Calculated properties

compound & space group & case & method & result \\
\hline
AgCNS & Pnnm, orthorhombic & -1.5% (001) biaxial strain & r2SCAN & calculated smallest valence-to-conduction band gap at the same k-point 2.693 eV \\
SiTi₂Zn & P4/mmm, tetragonal & - & LDA & electronic density of states near the Fermi level (within about 0.2 eV) 0.659 states/eV per atom; average vF 3.705 10⁵ m/s \\